First-principles data

Compound	Space group	Case	Functional	Remark	Formation enthalpy [eV]
Sr2Pd4Zn5	Fmmm	neutral Zn vacancy (site 2 of 3), 33-atom cell, from the pure elements	DFT (r2SCAN)	doubtful	1.3
AuNi4La2Sb3	P-4m2	neutral La vacancy defect (Vac_{La}), 30-atom cell, from the pure elements	DFT (PBEsol)	-	4.4
Y2PbTe4	P-1	neutral Te vacancy (5-fold site), 35-atom cell, from the pure elements	hybrid DFT (HSE06)	doubtful: it includes the strain energy of another functional's geometry	3.1
Sr2AuZn3	Fmmm	neutral Zn vacancy (site 1 of 2), 36-atom cell, from the pure elements	MACE-MPA-0 (machine-learned potential)	-	0.6
MoWTi2Te8	P-6m2	neutral Te vacancy defect (Vac_{Te}) (site 1 of 4), 48-atom cell, from the pure elements	r²SCAN+rVV10	-	1.2
RhIrMnTa	I-4m2	neutral Ir-on-Ta antisite defect (Ir_{Ta}), 32-atom cell, from the pure elements	MACE-MPA-0 (machine-learned potential)	-	1.2
YSeF	P4/nmm	neutral Y vacancy, 24-atom cell, from the pure elements	MS-B86bl	doubtful: it includes the strain energy of another functional's geometry	7.8
W5NbTa2	Pmm2	neutral W-on-Nb antisite defect (W_{Nb}), 32-atom cell, from the pure elements	hybrid DFT (HSE06)	doubtful: it includes the strain energy of another functional's geometry	0.1
Hf5ZrC2N4	P-3m1	neutral Hf vacancy (site 2 of 3), 36-atom cell, from the pure elements	DFT (r2SCAN)	-	1.7
Ba3Sr2Al5Sn	P-6m2	neutral Sn-on-Al antisite (4-fold site), 33-atom cell, from the pure elements	SevenNet-0 (machine-learned potential)	-	-0.5
Ca2Pt7GaP3	I-4m2	neutral Pt vacancy (site 3 of 4), 26-atom cell, from the pure elements	DFT (PBEsol)	-	1.3
Ga6InP7	Imm2	neutral P vacancy defect (Vac_{P}) (site 1 of 4), 28-atom cell, from the pure elements	DFT-LDA	doubtful: it includes the strain energy of another functional's geometry	3.5
Sc2GeSe4	R3m	neutral Se vacancy defect (Vac_{Se}) (site 1 of 4), 28-atom cell, from the pure elements	rVV10	-	2.2
Ni3Pd4VGe4	Amm2	neutral interstitial vanadium, 36-atom cell, from the pure elements	DFT (PBEsol)	-	1.8
AlZn8Pt6	R-3	neutral H interstitial (H_{i}), 30-atom cell, from the pure elements	hybrid DFT (HSE06)	doubtful: it includes the strain energy of another functional's geometry	0.2
Sn4AgMg5	P4/mmm	neutral Mg-on-Sn antisite defect (Mg_{Sn}) (site 1 of 2), 40-atom cell, from the pure elements	PBEsol+D3(BJ)	doubtful: it includes the strain energy of another functional's geometry	0.3
V2BaF6	P-31m	neutral H interstitial (H_{i}), 27-atom cell, from the pure elements	DFT (r2SCAN)	not the ground state	0.7
Pt3SnS8	-	neutral Sn-on-Pt antisite defect (Sn_{Pt}) (site 1 of 2) in a sheet, 36-atom cell, from the pure elements	r²SCAN+SOC	doubtful: it includes the strain energy of another functional's geometry	-0.3
PtIrRuMo3	Amm2	neutral Ru-on-Pt antisite defect (Ru_{Pt}) (site 1 of 2), 36-atom cell, from the pure elements	DFT (r2SCAN)	-	0.4
Ga7Ag2Sr3	C2/m	neutral Ag vacancy defect (Vac_{Ag}), 36-atom cell, from the pure elements	TM	doubtful: it includes the strain energy of another functional's geometry	0.8
MnGe2Cl6	C2/m	neutral Cl vacancy defect (Vac_{Cl}) (1-fold site), 27-atom cell, from the pure elements	rev-vdW-DF2	-	3.4
Sc2MoGa5	I4mm	neutral Sc vacancy, 32-atom cell, from the pure elements	DFT (PBEsol)	doubtful	2.0
CdHg3Te4	R3m	neutral Hg vacancy (site 1 of 3), 32-atom cell, from the pure elements	DFT (r2SCAN)	doubtful	1.7
AlNiCoNb	F-43m	neutral Ni vacancy defect (Vac_{Ni}), 32-atom cell, from the pure elements	TM	doubtful: it includes the strain energy of another functional's geometry	0.9
Cu7YO12	Im-3	neutral O vacancy defect (Vac_{O}), 40-atom cell, from the pure elements	DFT (r2SCAN)	-	1.2
AlAg7Au3	P3	neutral Au vacancy defect (Vac_{Au}), 33-atom cell, from the pure elements	SevenNet-0 (machine-learned potential)	-	0.8
SnCdNa2O4	P2/m	neutral Na-on-Sn antisite defect (Na_{Sn}), 32-atom cell, from the pure elements	DFT-LDA	doubtful: it includes the strain energy of another functional's geometry	4.7
Pb3S2Se	Cm	neutral S-on-Pb antisite (site 6 of 6), 36-atom cell, from the pure elements	r²SCAN+rVV10	doubtful: it includes the strain energy of another functional's geometry	2.2
Ir2Ca2GeSi	P4mm	neutral H interstitial (H_{i}), 24-atom cell, from the pure elements	DFT (PBEsol)	-	-0.5
Li2TeCl6	P-31m	neutral Cl vacancy defect (Vac_{Cl}), 27-atom cell, from the pure elements	HSE06+D3(BJ)	doubtful: it includes the strain energy of another functional's geometry	2.0
Ga2NAs	Pmc2_1	neutral As-on-Ga antisite defect (As_{Ga}) (site 2 of 2), 32-atom cell, from the pure elements	OFR2	doubtful: it includes the strain energy of another functional's geometry	1.7
AuPtBaAs2	P4/nmm	neutral N interstitial (N_{i}), 30-atom cell, from the pure elements	SOGGA	doubtful: it includes the strain energy of another functional's geometry	1.7